Simulation summary

When a substitutional fluorine impurity at the selenium site in ZnSe (1×10²⁰ cm⁻³ defects in the +1 charge state, F displaced from the lattice site on relaxation, without phonon–carrier scattering) is calculated with HSE06 (partly with r²SCAN force constants) + T-matrix and Boltzmann transport (remark: the same calculation in r2SCAN missed its lab check on dopants that give free carriers; the defect's scattering is probably a little low), the lattice thermal conductivity reduction at 300 K is 49 % and the excess thermal resistivity at 300 K is 55 m K/kW.

When interstitial Pt in zinc-blende GaAs [F-43m] (neutral, 1e20 defects/cm³) is calculated with r²SCAN + T-matrix and Boltzmann transport (remark: this method missed its lab check; rough, as an atom is too loosely held to be harmonic), the lattice thermal conductivity reduction at 300 K is 62 % and the excess thermal resistivity at 300 K is 38 m K/kW.

When C on O's site in beta-Ga2O3 [C2/m] (threefold (two tetrahedral Ga neighbors) O site, charge -1, 1 unpaired electron, no free-carrier scattering, 1e20 defects/cm³, averaged over directions) is calculated with PBEsol (partly with r²SCAN force constants) + T-matrix and Boltzmann transport (remark: the same calculation in r2SCAN missed its lab check on dopants that give free carriers; the defect's scattering is probably a little low; leaves out scattering by the defect's spin or reorientation; probably a little high, from the phonon mesh), the lattice thermal conductivity reduction at 300 K is 5.7 % and the excess thermal resistivity at 300 K is 3.5 m K/kW.

We ran r²SCAN + T-matrix and Boltzmann transport on Ag on Ge's site in zinc-blende GeSi [F-43m] (ordered model, charge -1, no free-carrier scattering, 1e20 defects/cm³) (remark: this method missed its lab check on dopants that give free carriers; rough, as its electronic state depends on the k-points; the real, disordered material conducts heat much less well; sensitive to a small gap between the defect's levels) and found that its lattice thermal conductivity reduction at 300 K is 76 % and its excess thermal resistivity at 300 K is 25 m K/kW.

When a substitutional germanium impurity at the zinc site in ZnTe (1 × 10²⁰ neutral defects per cubic centimeter) is calculated with r²SCAN + T-matrix and Boltzmann transport (remark: this method missed its lab check), the lattice thermal conductivity reduction at 300 K is 59 % and the excess thermal resistivity at 300 K is 80 m K/kW.

When a tantalum substitutional in Ge (1E20 defects/cm3 of charge +1, Ta shifted off its lattice site (interstitial-like, adjacent vacancy), phonon scattering by carriers not included) is calculated with r²SCAN + T-matrix and Boltzmann transport (remark: this method missed its lab check on dopants that give free carriers), the lattice thermal conductivity reduction at 300 K is 55 % and the excess thermal resistivity at 300 K is 20 m K/kW.

When a substitutional tungsten impurity at the indium site in InAs (1 × 10^20 defects per cm^3, each with charge +1 and 2 unpaired electrons, no phonon scattering by free carriers) is calculated with HSE06 (partly with r²SCAN force constants) + T-matrix and Boltzmann transport (remark: the same calculation in r2SCAN missed its lab check on dopants that give free carriers; the defect's scattering is probably a little low; leaves out scattering by the defect's spin or reorientation), the lattice thermal conductivity reduction at 300 K is 27 % and the excess thermal resistivity at 300 K is 13 m K/kW.